When Pt$_2$In$_3$Al (Cmmm, No. 65) is calculated with PBEsol, the density of states within about 0.4 eV of the Fermi level is 0.394 states/eV per atom.
We ran PBEsol on WGe$_2$SiO$_8$ (Cmm2, No. 35) and found that its density of states within about 0.4 eV of the Fermi level is 0.237 states/eV per atom.
We ran r2SCAN on LiNbOH$_3$ (P$\bar{1}$, No. 2) and found that its density of states within about 0.4 eV of the Fermi level is 0.129 states/eV per atom.
When Au$_4$Al$_5$Ga$_3$ (P$\bar{4}$2m, No. 111) (P$\bar{4}$2m ordered phase, 42% dissimilar pairs) is calculated with SCAN, the density of states within about 0.4 eV of the Fermi level is 0.327 states/eV per atom.
When Pt5Se4 (P21/c) is calculated with TPSS, the density of states within about 0.4 eV of the Fermi level is 0.327 states/eV per atom.
We ran WC on TaNbW$_2$ (C2/m, No. 12) (C2/m ordered phase, 44% dissimilar pairs) and found that its density of states within about 0.4 eV of the Fermi level is 0.679 states/eV per atom.
When TaNbW$_2$S$_8$ (P$\bar{6}$m2, No. 187) (in the unit cell of TaNbW$_2$Se$_8$) is calculated with WC (remark: doubtful), the density of states within about 0.4 eV of the Fermi level is 0.355 states/eV per atom.
We ran r2SCAN on HfTi2Mo3N6 (P3m1) and found that its density of states within about 0.4 eV of the Fermi level is 0.386 states/eV per atom.
We ran PBE on ReMoO$_6$ (P2/m, No. 10) and found that its density of states within about 0.4 eV of the Fermi level is 0.221 states/eV per atom.
When InLi3O2 (Cmme) is calculated with r²SCAN+D4, the density of states within about 0.4 eV of the Fermi level is 0.141 states/eV per atom.
We ran LAK on HfWTi$_2$O$_8$ (Pm, No. 6) (ε$_{biax}$ = +1% in the (001) plane, all other strains zero) (remark: doubtful) and found that its density of states within about 0.4 eV of the Fermi level is 0.412 states/eV per atom.
When Hf$_8$Al$_2$C$_3$N$_3$ (P3m1, No. 156) is calculated with PBEsol, the density of states within about 0.4 eV of the Fermi level is 0.318 states/eV per atom.